Computed values

DFT (r2SCAN) gives Ti3Pd2Zn (space group P4mm) a plasma frequency of 3.44 eV, a rms Fermi velocity of 3.30 ×10⁵ m/s, a resistivity times mean free path of 14.4 ×10⁻¹⁶ Ω m², a lowest plasma frequency of 2.79 eV, a highest plasma frequency of 3.72 eV and a resistivity times mean free path along best axis of 12.4 ×10⁻¹⁶ Ω m².
DFT (r2SCAN) gives Sc2Ni6Si (space group C2/m) a plasma frequency of 3.19 eV, a rms Fermi velocity of 3.31 ×10⁵ m/s, a resistivity times mean free path of 17.2 ×10⁻¹⁶ Ω m², a lowest plasma frequency of 2.48 eV, a highest plasma frequency of 3.86 eV and a resistivity times mean free path along best axis of 12.6 ×10⁻¹⁶ Ω m².